Calculated properties

Compound  Space group  Case  Functional  Remark  Result
diamond (carbon)  -  Zn at a substitutional site, charge 0, spin 1, about C2v symmetry, nucleus: Zn with 4 C at 1.78 to 1.84 Å, part of the defect, 1.84 Å from the atom with the most spin  PBEsol on HSE06 geometries  -  quadrupole coupling constant of ⁶⁷Zn -69.2 MHz; Voronoi spin population of the atom 0.252 electrons
amorphous In-Ga oxide (In:Ga = 2:1)  -  In atom (neighbours O at 2.04, 2.13, 2.24, 2.27 and 2.30 Å; H at 1.84 Å; nearest metal In at 3.18 Å; 1.84 Å from the defect) at interstitial H (charge -1; as H on metal; nearest metals In at 1.8 Å, In at 2.0 Å, Ga at 2.7 Å, In at 3.5 Å and In at 3.6 Å)  LAK on r2SCAN geometries  such values missed their lab check, which had only other elements; a learned potential made the glass; usually not the lowest form at this charge; includes a lasting rearrangement of the glass  ¹¹⁵In quadrupolar coupling constant C_Q -263 MHz; η$_{Q}$ 0.78
GaN (gallium(III) nitride)  -  Mg substituting for Ga neighboring As substituting for N, minimum-energy configuration at every charge state  HSE06  not checked against measurements  lowest eigenvalue of the elastic dipole tensor in charge state 0 (positive for lattice expansion) 14.5 eV; middle principal value of the elastic dipole tensor P$_{ij}$ at q = 0 (positive = expands the crystal) 27.3 eV; maximum eigenvalue of the elastic dipole tensor P$_{ij}$ for q = 0 (positive = expansive) 27.3 eV
Ir(C$_{2}$H$_{4}$)$_{2}$(acac) adsorbed on Ir(111) precovered with 5.6 NH per nm²  -  1.61 nm² cell, acac: acetylacetonate  rev-vdW-DF2  the layer has a lower arrangement that the search missed; the search may have missed a lower arrangement of the layer  largest C-O bond length inside the adsorbate 1.44 Å
beta-silicon nitride  -  Sc substituting for Si, charge 0, spin 1/2, about Cs symmetry, nucleus: Si with 4 N at 1.66 to 1.77 Å, 3.61 Å from the atom with the most spin, mean of 2 alike  DD-PBE0 on HSE06 geometries  the isotropic part lacks core polarization  isotropic part of the ²⁹Si hyperfine tensor 3.88 MHz; ²⁹Si dipolar hyperfine coupling T (A∥ = a$_{iso}$ + 2T) -0.29 MHz
GeH$_{3}$ + OH abstraction channel of the gas-phase O + GeH$_{4}$ reaction  -  -  ωB97X-D3(BJ)  -  R_Ge–H (reacting bond in reactant 1) 1.53 Å; Mayer bond order of the first reactant's reacting germanium–hydrogen bond 0.96; q$_{Hirshfeld}$(Ge) in the first reactant 0.24 e
amorphous In-Ga-Zn oxide (In:Ga:Zn = 3:2:1)  -  O atom (bonded to 1 In, 2 Ga and 1 Zn; 2.44 Å from the defect) at interstitial H (charge -1; as a hydroxyl; nearest metals Ga at 2.4 Å, In at 2.8 Å, Zn at 2.9 Å, Zn at 3.0 Å and Ga at 3.6 Å)  HSE06 on r2SCAN geometries  such values missed their lab check; a learned potential made the glass; it may ionize in a larger cell; metals trap two of the electrons, and in HSE06 such forms are almost never as stable as charge +1; includes a lasting rearrangement of the glass  C_Q (e²qQ/h) of ¹⁷O 2.34 MHz
HfO2  Pca21  vacancy of O next to interstitial H, charge -3, at a 3-fold site of O, C1 symmetry  HSE06 at r2SCAN's lattice  the structure may be metastable in r2SCAN  mean separation of the defect's hydrogen atom from 2 neighbouring hafnium atoms 1.901 Å
aqueous Si(OH)$_{2}$F-OSiH$_{3}$ + H$_{3}$PO$_{4}$ reaction (Si–O cleavage, SiO$_{2}$ cluster model)  -  6 additional explicit water molecules, 1 M etchant, associative mechanism  PBE0-D3(BJ)/SMD//B3LYP-D4  this method missed its lab check  product-complex free energy at 25 °C, referenced to the free reactants 22.2 kJ mol⁻¹
Se_Si close to the SiO$_{2}$–Si(001) interface  -  z = 3.7 Å into Si, with z = 0 at interface 1  TASK  one site in one model; the same calculation in HSE06 missed its lab check  ε(+2/+1) − E$_{VBM}$, Si 0.07 eV; ε(+1/0) − E$_{VBM}$, Si 0.81 eV
the gas-phase dissociative electron attachment e⁻ + GeH(NMe2)2 → Ge(NMe2)2⁻ + H  -  -  CCSD(T)//ωB97X-D3(BJ)  not checked against measurements  thermodynamic threshold (T = 0 K) 1.24 eV
TiSi (titanium monosilicide)  Pnma  I$_{i}$ migration, I on the Si site with that atom kicked out in the ground state, along the fastest diffusion direction, [100], HI and H$_{2}$ at 1 bar each, assuming a dilute solution and no compound formation  RPBE + harmonic transition-state theory on rescaled r2SCAN geometries and vibrations  not checked against measurements; the lowest interstitial has a host atom off its site, which may take a high barrier to reach; in the undisturbed crystal it would dissolve less, bind to vacancies much more strongly and perhaps move faster; the small cell strains the interstitial, raising its energy; the small cell strains the saddle, raising its energy; one saddle of the network is mostly a move of host atoms, with an assumed prefactor  log₁₀[Φ/(atoms m⁻¹ s⁻¹)] at 100 °C -117.8; log₁₀[Φ/(atoms m⁻¹ s⁻¹)] at 400 °C -57.7; log₁₀[Φ/(atoms m⁻¹ s⁻¹)] at 800 °C -29.8
CoCl2(10-14) with one added CoCl2 unit  -  reaction Co* + 2 Cl* + HBr(g) → CoClBr(g) + HCl(g) at the added Co atom (originally bonded to 4 Cl), 1.49 nm² cell  r2SCAN+rVV10  this method missed its lab check on which materials etch  overall reaction energy, normalised to the number of atoms removed 1.28 eV
a-In–Ga–Zn–O with cation ratio In:Ga:Zn = 5:1:6  -  O atom (bonded to 1 Ga and 2 Zn at 1.84 to 1.98 Å), pristine, quenched model 6  LAK on r2SCAN geometries  such values missed their lab check; a learned potential made the glass  C_Q (e²qQ/h) of ¹⁷O 4.89 MHz
originally bare cubic-phase TaN(100) in which 7.8 N per nm² were replaced by 2 O apiece  -  removal of one surface atom as NO(g), in-plane supercell area: 0.77 nm2  r2SCAN+rVV10  not checked against measurements; a rebuilt layer, which a real surface needn't reach; an upper bound; r2SCAN+rVV10's magnetism here may be an artefact; the slab may be too thin; the starting surface has a lower form  energy required for removal at the least strongly held site found, any ligands being taken from the surface 9.40 eV
amorphous InGaZnO$_{4}$ cooled from the melt at 270 K/ps  -  O atom (bonded to 1 In, 1 Ga and 1 Zn; 2.51 Å from the defect) at an O vacancy (charge +2; the missing O was bonded to 1 In, 1 Ga and 1 Zn; nearest metals Zn at 1.9 Å, In at 2.2 Å, Zn at 2.5 Å, Ga at 3.1 Å and Zn at 3.4 Å)  LAK on r2SCAN geometries  such values missed their lab check; a learned potential made the glass; includes a lasting rearrangement of the glass  C_Q (e²qQ/h) of ¹⁷O 4.91 MHz